Simulation summary

When NH3 adsorbed on fluorinated bixbyite Y2O3(111), with 3.1 bridging F per nm² (coverage 0.52 per nm², intact) is calculated with RPA+rSE@PBEsol//r2SCAN+rVV10 (remark: not checked against measurements), the adsorption energy (negative if bound) is -1.00 eV.

When gaseous SOF2 (name: thionyl fluoride) is calculated with ωB97X-D3(BJ), the harmonic wavenumber (mode 1 of 6 in ascending order) is 376 cm-1, the harmonic wavenumber (mode 2 of 6 in ascending order) is 399 cm-1, the harmonic wavenumber (mode 3 of 6 in ascending order) is 539 cm-1, the harmonic wavenumber (mode 4 of 6 in ascending order) is 767 cm-1, the harmonic wavenumber (mode 5 of 6 in ascending order) is 835 cm-1 and the harmonic wavenumber (mode 6 of 6 in ascending order) is 1381 cm-1.